Calculated properties

Formula	Space group	Functional	Mean energy of a set of vacancies [eV]
intermetallic Ba3CuGa2	C2/c, No. 15	GGA-PBEsol	1.11
Nd2CoGe2 (neodymium cobalt germanide)	C2/m, No. 12	GGA-PBEsol	1.68
Fe2Ni5Ga	Cmmm	r²SCAN	1.21
intermetallic Sm2ZnGa3	Fmmm, No. 69	r²SCAN	1.95